compound & symmetry & case & functional & remark & result & experiment \\
\hline
Ag5SbO4S & P4/nmm & - & WC & - & density of electronic states g(E) within roughly 0.4 eV on either side of the Fermi level 0.151 states/eV per atom & - \\
Lu2SbTe & Fd-3m & - & LDA & - & density of electronic states g(E) within roughly 0.4 eV on either side of the Fermi level 0.376 states/eV per atom & - \\
barium cobalt oxide (BaCoO₂) & Cmme & (010) biaxial strain, ε = -0.75% & PBEsol & - & density of electronic states g(E) within roughly 0.4 eV on either side of the Fermi level 0.793 states/eV per atom; maximum local spin moment 1.987 μB; elastic strain energy 1.188 meV atom⁻¹; half-trace of the in-plane stress tensor (compression negative) -1.625 GPa & - \\
Zr4Ti4CuAg3 & I4mm & - & SOGGA & - & density of electronic states g(E) within roughly 0.4 eV on either side of the Fermi level 0.918 states/eV per atom & - \\
Ba5Sr3Ca2Zn2 & Imm2 & - & HSE12s+SOC & - & density of electronic states g(E) within roughly 0.4 eV on either side of the Fermi level 1.076 states/eV per atom & - \\
tantalum tungsten selenide (TaW₃Se₈) & P-6m2 & - & LDA & - & density of electronic states g(E) within roughly 0.4 eV on either side of the Fermi level 0.202 states/eV per atom & - \\
MoMnAs & P-43m & +1.5% uniaxial strain along [110] & AM05 & - & density of electronic states g(E) within roughly 0.4 eV on either side of the Fermi level 0.482 states/eV per atom & - \\
calcium vanadium selenide (CaVSe₃) & Pnma & - & LDA & - & density of electronic states g(E) within roughly 0.4 eV on either side of the Fermi level 0.563 states/eV per atom; spin polarisation near the Fermi level 83.73 %; maximum local spin moment 1.568 μB & - \\
GeSn₃S₅Te₃ & P3m1 & - & HSE06+D3(BJ) & - & density of electronic states g(E) within roughly 0.4 eV on either side of the Fermi level 0.216 states/eV per atom & - \\
Ge₃Sn₄C₅ & P3m1 & - & HSE06 & - & density of electronic states g(E) within roughly 0.4 eV on either side of the Fermi level 0.197 states/eV per atom & - \\
tungsten molybdenum carbide (WMoC) & Pca2₁ & - & optB88-vdW & - & density of electronic states g(E) within roughly 0.4 eV on either side of the Fermi level 0.552 states/eV per atom & - \\
copper germanium telluride & Cm & ordered, space group Imm2 & MS1 & - & density of electronic states g(E) within roughly 0.4 eV on either side of the Fermi level 0.207 states/eV per atom & - \\
tin platinum telluride (SnPt₃Te₈) & P2/m & (010) biaxial strain, ε = -1.5% & PBEsol & doubtful: it relaxed to a cell whose proportions differ from the given one's by over 8% & density of electronic states g(E) within roughly 0.4 eV on either side of the Fermi level 0.381 states/eV per atom; elastic strain energy 4.280 meV atom⁻¹; half-trace of the in-plane stress tensor (compression negative) -1.833 GPa & - \\
VWCr4 & Pmma & - & r2SCAN & - & density of electronic states g(E) within roughly 0.4 eV on either side of the Fermi level 1.201 states/eV per atom & - \\
yttrium germanide (YGe₃) & I4/mmm & - & AM05 & - & density of electronic states g(E) within roughly 0.4 eV on either side of the Fermi level 0.426 states/eV per atom & - \\
Ni₅In₂ intermetallic & Cccm & biaxially strained by +3% in the (001) plane, cell otherwise fixed & r2SCAN & - & density of electronic states g(E) within roughly 0.4 eV on either side of the Fermi level 1.048 states/eV per atom; half-trace of the in-plane stress tensor (compression negative) 9.043 GPa & - \\
Cu2CoGaSe4 & Fmm2 & spins up-up-down & r2SCAN & - & density of electronic states g(E) within roughly 0.4 eV on either side of the Fermi level 0.444 states/eV per atom; spin polarisation near the Fermi level 9.88 %; maximum local spin moment 2.179 μB; relative energy vs. the run started with all spins parallel 43.40 meV per Co atom & - \\
TaNb2MoCo8 & P3m1 & at 10 GPa & PBEsol & - & density of electronic states g(E) within roughly 0.4 eV on either side of the Fermi level 1.451 states/eV per atom; spin polarisation near the Fermi level -1.60 % & - \\
Fe4Co3PdB4 & Amm2 & +5.4% shear strain between [100] and [010] & r2SCAN & - & density of electronic states g(E) within roughly 0.4 eV on either side of the Fermi level 0.567 states/eV per atom; spin polarisation near the Fermi level -51.76 %; maximum local spin moment 2.462 μB & - \\
orthorhombic perovskite CaVO₃ & - & - & PBEsol & - & density of electronic states g(E) within roughly 0.4 eV on either side of the Fermi level 0.391 states/eV per atom & - \\
Ag12In3Bi & Im-3m & -2.4% uniaxial strain along [001] & BLYP & doubtful: the k-mesh, or the interpolation on it, may be too coarse & density of electronic states g(E) within roughly 0.4 eV on either side of the Fermi level 0.308 states/eV per atom & - \\
Nb₆Au₇ intermetallic & R-3m & - & optB86b-vdW & - & density of electronic states g(E) within roughly 0.4 eV on either side of the Fermi level 1.042 states/eV per atom & - \\
WTiSi₂C₄ & P3m1 & P3m1 atomic arrangement with 20% mixed pairs & HSE06 & doubtful: the average over energy may be far from the value at the Fermi level itself, and can even change the other way & density of electronic states g(E) within roughly 0.4 eV on either side of the Fermi level 0.211 states/eV per atom & - \\
La₆ZnCuAl₆Si₄ & P-62m & - & PBEsol & - & density of electronic states g(E) within roughly 0.4 eV on either side of the Fermi level 0.450 states/eV per atom & - \\
Ta₄Al₂CN & P-3m1 & - & OFR2 & - & density of electronic states g(E) within roughly 0.4 eV on either side of the Fermi level 0.301 states/eV per atom & - \\
VPt₄ intermetallic & C2/m & in the VAu₄ lattice & r2SCAN & - & density of electronic states g(E) within roughly 0.4 eV on either side of the Fermi level 1.258 states/eV per atom & - \\
Mn₄FeRu₃Ni₄Al₄ & P-43m & in the Mn₄FeRu₃Ni₄Ga₄ lattice & BEEF-vdW & - & density of electronic states g(E) within roughly 0.4 eV on either side of the Fermi level 0.676 states/eV per atom; spin polarisation near the Fermi level 61.18 %; maximum local spin moment 3.078 μB & - \\
mercury tin zinc oxide (HgSn₂Zn₃O₆) & P4mm & - & LDA & - & density of electronic states g(E) within roughly 0.4 eV on either side of the Fermi level 0.207 states/eV per atom & - \\
α-elemental iron & - & uud spin arrangement & MS-B86bl & - & density of electronic states g(E) within roughly 0.4 eV on either side of the Fermi level 1.032 states/eV per atom; spin polarisation near the Fermi level 11.37 %; maximum local spin moment 2.199 μB; energy relative to the FM-initialized state 99.58 meV per Fe atom & Fe (Im-3m): ordered moment 2.2 μB (for Fe, polarized neutron diffraction) \\
Sn2VTe4 & P-1 & - & HSE06 & - & density of electronic states g(E) within roughly 0.4 eV on either side of the Fermi level 0.207 states/eV per atom; maximum local spin moment 2.564 μB & - \\
MnRu₂Ga intermetallic & R-3m & (10-10) biaxial strain, ε = -0.75% & HSE12s & - & density of electronic states g(E) within roughly 0.4 eV on either side of the Fermi level 0.489 states/eV per atom; spin polarisation near the Fermi level -4.12 %; maximum local spin moment 4.052 μB & - \\
hafnium titanium nickel germanide (Hf₂TiNi₄Ge₄) & Immm & - & r2SCAN & - & density of electronic states g(E) within roughly 0.4 eV on either side of the Fermi level 0.405 states/eV per atom & - \\